Computed values

Within PBEsol, the (100) surface of Y2IrGe (space group P21/m) (10.7 Å film) is found to have a surface energy σ of 1.22 J m-2. cubic DyAg2In(110) (space group #225) (slab thickness = 4.9 Å) was studied in PBEsol, where its surface energy σ equals 0.92 J m-2. Within LDA, Sc2SbBi (space group Pbcm) (remark: doubtful: it includes the strain energy of another functional's geometry) is found to have a heat of formation of -0.92 eV/atom. rhombohedral Ti7Cr6 (space group #166) was studied in OFR2 (remark: doubtful: it includes the strain energy of another functional's geometry), where its heat of formation equals 0.04 eV/atom. Within r2SCAN+SOC, Ru3CuAl8 (space group Immm) is found to have an electronic density of states near the Fermi level (within about 0.4 eV) of 0.228 states/eV per atom. Within PBEsol, monoclinic Sr2WAgO6 (space group #12) is found to have an electronic density of states near the Fermi level (within about 0.4 eV) of 0.224 states/eV per atom. Within HSE06, orthorhombic In2SnO5(001) (space group #63) (slab thickness = 15.7 Å) is found to have a calculated direct band gap of 2.958 eV. The neutral point defect V_{W} in hexagonal WTiMo2Te8 (space group #187) (supercell size: 48 atoms) was studied in rVV10, where its electronic density of states near the Fermi level (within about 0.4 eV) equals 0.452 states/eV per atom. A neutral O vacancy (site 3 of 4) in Mg3Zn4O7 (space group Imm2) (28-atom cell) was studied in PBEsol, where its calculated widest DOS gap near the Fermi level E_F equals 1.363 eV and its calculated energy gap between occupied and unoccupied states equals 1.363 eV. Within GAM, the neutral point defect V_{Ta} (site 2 of 7) in trigonal Ta7NbC4 (space group #156) (48-atom supercell, elemental reference states) (remark: doubtful: it includes the strain energy of another functional's geometry) is found to have a formation enthalpy of 6.02 eV. Within vdW-DF-cx, a sheet of Mg2MnCl6 is found to have an E_vac − E_VBM of 6.52 eV. Within vdW-DF3-opt1, the point defect P_{C} (site 2 of 2) in trigonal Mo2C (space group #162) (1/9 substitution) is found to have an electronic density of states near the Fermi level (within about 0.4 eV) of 0.680 states/eV per atom. Within PBEsol, the point defect Al_{Mg} (12-fold site) in monoclinic Mg8LaZn4 (space group #12) (1/16 substitution) is found to have a substitution energy E_sub of -0.15 eV. Within PBEsol, the (100) surface of BaScSi (space group P4/nmm) (4.8 Å film) is found to have an electron work function of 2.48 eV. The point defect W_{Hf} in rhombohedral Hf2ZrTiN4 (space group #166) (1/8 substitution) was studied in r2SCAN+D3(BJ)-ATM, where its substitution energy E_sub equals 3.84 eV. Within r2SCAN+D3(BJ)-ATM, orthorhombic Ti4Cu3Ag3 (space group #38) (remark: not the ground state; doubtful: it includes the strain energy of another functional's geometry) is found to have a mixing enthalpy with respect to I4/mmm Ti2Cu3 and I4/mmm Ti2Ag3 of 64.91 meV atom⁻¹. triclinic Ti3Rh3Pt3Cu2Pd (space group #2) was studied in HSE06, where its calculated energy band gap equals 0.00 eV. Within PBEsol, rhombohedral Au6AgSn8 (space group #148) is found to have an electronic density of states near the Fermi level (within about 0.4 eV) of 0.401 states/eV per atom, a G_VRH of 5.71 GPa, a Young's modulus (Voigt–Reuss–Hill average) of 16.71 GPa, an elastic tensor component C11 of 81.92 GPa, an elastic tensor component C12 of 74.40 GPa and an elastic tensor component C13 of 68.07 GPa. orthorhombic Ti3Nb13 (space group #38) was studied in PET-MAD-S 1.6 (machine-learned potential), where its incompressibility equals 117 GPa. The point defect Au_{Rh} in tetragonal TiTaNbRh (space group #99) (25% Au substitution) was studied in PBEsol, where its electronic density of states near the Fermi level (within about 0.4 eV) equals 0.839 states/eV per atom. The point defect Lu_{Ru} in orthorhombic RuB2 (1/8 substitution) was studied in r2SCAN+SOC, where its substitution energy E_sub equals 1.85 eV. monoclinic Sr2Pd6Sn (space group #12) was studied in r2SCAN+rVV10, where its heat of formation equals -0.60 eV/atom. monoclinic SbAs3Te6 (space group #11) was studied in evGW0@r2SCAN, where its calculated widest DOS gap near the Fermi level E_F equals 0.698 eV and its calculated energy gap between occupied and unoccupied states equals 0.698 eV. monoclinic Cd2Zn4S2TeSe3 (space group #5) was studied in PET-OMat-S (machine-learned potential), where its heat of formation equals -0.49 eV/atom.